rev-vdW-DF2 run on α-cristobalite SiO2(101) with 4.9 single silanols per nm², band of the O-H stretch of OH bonded to Hf (the 2nd highest in wavenumber of 3 such; one mode per cell) at the reacting site before the step Hf-O-H* + GaMe3 → Hf-O-GaMe2* + CH4 (earlier: HfCl4 binds at O-H and loses Cl as HCl, then H2O replaces the grafted group's Cl with OH, releasing HCl (three times)), 1.6 nm² cell finished: mean length of the bonds involved in the stretch = 0.969 Å